H-terminated Si(110) (one H per top-layer Si atom), reaction Si-H* + Si3H8 → Si-SiH2(SiH3)* + SiH4, 1.25 nm² periodic slab model; r2SCAN+rVV10; d(Si–Si) of the newly formed bond in the product 2.37 angstrom